DFT results

Within hybrid DFT (HSE06), CsRbMgCdSb2 in Pmm2 is found to have an average volume per atom of 35.9 Å3/atom.